compound & system & method & remark & greatest force pulling the departing fragment back [eV/Å] & rise of the departing fragment at the greatest force [Å] \\
\hline
clean Cu(111) surface after addition of 27.3 H/nm² & recoil ejection of Cu from the surface, kick along the outward normal to the Cu atom, which has 9 Cu-Cu and 4 Cu-H bonds to the surface and lies 0.98 Å below the highest atom, 0.66 nm² cell at 0 K, one trajectory after a recoil of 6.027 eV, the departing fragment being the kicked atoms with any ligands that hung on them, less any that have broken away & r2SCAN molecular dynamics & may be off, as the trajectory didn't conserve energy well & 2.19 & 2.05 \\
(2×1)-reconstructed silicon (100) surface with one fluorine atom bonded to each dimer atom & recoil ejection of SiF from the surface, kick 50° from the outward normal at a random open azimuth to the group SiF as a whole, which has 3 Si-Si bonds to the surface and whose Si lies 1.51 Å below the highest atom, 1.18 nm² cell at 0 K, one trajectory after a recoil of 7.925 eV, the departing fragment being the kicked atoms with any ligands that hung on them, less any that have broken away & r2SCAN molecular dynamics & may be off, as the trajectory didn't conserve energy well & 2.73 & 0.86 \\